Computed values

TaCl5 adsorbed on Si(100)-(2×1), with one F on each dimer atom, coverage 0.85 per nm², intact; r2SCAN+rVV10 (remark: not checked against measurements); adsorption energy, defined as E(adsorbate/surface) − E(surface) − E(free adsorbate) -0.76 eV